Formula; Case; Theory; Remark; Result
formation of [BF4]⁻ from [BF3(H2O)] and F⁻ in water with release of H2O; -; ωB97M-V/SMD//B3LYP-D4 with 12 explicit outer waters; "this method missed its lab check; the method's mean absolute error on like measurements is 1.8 log units"; "log10 of the binding constant at 25 °C 4.1; standard Gibbs energy of reaction at 25 °C -23.4 kJ/mol"
the aqueous equilibrium [Ru(H2O)6]³⁺ + C7H6N2 ⇌ [Ru(C7H6N2)(H2O)5]³⁺ + H2O; ligand, in any protonation state: benzimidazole; PBE0-D3(BJ)/SMD//B3LYP-D4 with no outer waters; "the same calculation in ωB97M-V/SMD missed its lab check; the method's mean absolute error on like measurements is 8.8 log units"; log10 of the binding constant at 25 °C 11.8
ligand substitution [Sc(HO2)2(H2O)4]⁺ + HO2⁻ → [Sc(HO2)3(H2O)3] + H2O in aqueous solution; ligand, in any protonation state: peroxide; ωB97M-V/C-PCM//B3LYP-D4 with no outer waters; the same calculation in ωB97M-V/SMD missed its lab check; log10 of the binding constant at 25 °C 17.5
reaction [Zn(H2O)6]²⁺ + CHO2⁻ ⇌ [Zn(CHO2)(H2O)5]⁺ + H2O in aqueous solution; ligand, in any protonation state: formate; PBE0-D3(BJ)/SMD//B3LYP-D4 with no outer waters; "the same calculation in ωB97M-V/SMD missed its lab check; the method's mean absolute error on like measurements is 8.8 log units"; log10 of the binding constant at 25 °C 6.1
[Au(NH3)3(H2O)]³⁺(aq) + NH3(aq) ⇌ [Au(NH3)4]³⁺(aq) + H2O; -; ωB97M-V/SMD//B3LYP-D4 with no outer waters; "this method missed its lab check; the method's mean absolute error on like measurements is 8.1 log units"; "log10 of the binding constant at 25 °C 16.0; standard Gibbs energy of reaction at 25 °C -91.5 kJ/mol"
[Co(H2O)6]3+ + C2H8N2 = [Co(C2H8N2)(H2O)4]3+ + 2 H2O (aqueous); ligand, in any protonation state: ethylenediamine; PBE0-D3(BJ)/SMD//B3LYP-D4 with no outer waters; "the same calculation in ωB97M-V/SMD missed its lab check; the method's mean absolute error on like measurements is 8.8 log units"; log10 of the binding constant at 25 °C 30.4
aqueous complexation reaction [Ga(H2O)6]³⁺ + C2H3N4⁻ = [Ga(C2H4N4)(OH)(H2O)4]²⁺ + H2O; ligand, in any protonation state: 3-amino-1,2,4-triazole; PBE0-D3(BJ)/SMD//B3LYP-D4 with 12 explicit outer waters; "the same calculation in ωB97M-V/SMD missed its lab check; the method's mean absolute error on like measurements is 2.2 log units"; log10 of the binding constant at 25 °C 11.9
formation of [IrCl4(H2O)2]⁻ from [IrCl3(H2O)3] and Cl⁻ in water with release of H2O; -; r²SCAN-D4/SMD//B3LYP-D4 with no outer waters; "the same calculation in ωB97M-V/SMD missed its lab check; the method's mean absolute error on like measurements is 8.8 log units"; log10 of the binding constant at 25 °C 8.9
reaction [Co(H2O)6]²⁺ + CHN4⁻ ⇌ [Co(CHN4)(H2O)5]⁺ + H2O in aqueous solution; ligand, in any protonation state: tetrazolate; ωB97M-V/SMD//B3LYP-D4 with 12 explicit outer waters; "this method missed its lab check; the method's mean absolute error on like measurements is 1.8 log units"; "log10 of the binding constant at 25 °C 4.5; standard Gibbs energy of reaction at 25 °C -25.7 kJ/mol"
reaction of [Cd(H2O)7]²⁺ with C2H4NO2⁻ in water to give [Cd(C2H4NO2)(H2O)4]⁺ and 3 H2O; ligand, in any protonation state: glycinate; PBE0-D3(BJ)/SMD//B3LYP-D4 with no outer waters; "the same calculation in ωB97M-V/SMD missed its lab check; the method's mean absolute error on like measurements is 8.8 log units"; log10 of the binding constant at 25 °C 14.4
the aqueous equilibrium [Ga(H2O)6]³⁺ + C6H5O3⁻ ⇌ [Ga(C6H5O3)(H2O)4]²⁺ + 2 H2O; ligand, in any protonation state: maltolate; LC-ωPBE-D3(BJ)/SMD//B3LYP-D4 with no outer waters; "the same calculation in ωB97M-V/SMD missed its lab check; the method's mean absolute error on like measurements is 8.8 log units"; log10 of the binding constant at 25 °C 27.5
displacement of 3 H2O from [Ni(H2O)6]²⁺(aq) by C4H5NO4²⁻(aq) to form [Ni(C4H5NO4)(H2O)3](aq); ligand, in any protonation state: L-aspartate; PBE0-D3(BJ)/SMD//B3LYP-D4 with no outer waters; "the same calculation in ωB97M-V/SMD missed its lab check; the method's mean absolute error on like measurements is 8.8 log units"; log10 of the binding constant at 25 °C 23.3